First-principles data

- K3RbAl4As4O2 in P1: r²SCAN volume 22.9 Å³ per atom
- HfSn2SiO8 in Immm: r²SCAN volume 11.1 Å³ per atom
- intermetallic Ba4Sr4Ca5 in I4/m: PBEsol volume 49.7 Å³ per atom
- Ag4CuAuN2Te8 in P-4: r2SCAN+SOC volume 26.3 Å³ per atom
- intermetallic Rh3Ru5 in P2/m: r²SCAN volume 13.6 Å³ per atom
- intermetallic Ag5Au2 in C2/m: r²SCAN volume 17.4 Å³ per atom
- cesium rubidium lead bromide (CsRb3Pb4Br12) in Im-3m: PBEsol volume 40.3 Å³ per atom
- intermetallic Co3Cu5 in R-3m: MACE-MPA-0 (machine-learned potential) volume 11.5 Å³ per atom
- barium magnesium hydride (Ba2MgH6) in P-3m1: PBEsol volume 13.6 Å³ per atom
- intermetallic Hf2Pt3 in I4/mmm: PBEsol volume 17.3 Å³ per atom
- In2SbBi in I-42d: r²SCAN volume 36.9 Å³ per atom
- InSnAu4Sb2Bi4 in Pm: MACE-MPA-0 (machine-learned potential) volume 28.0 Å³ per atom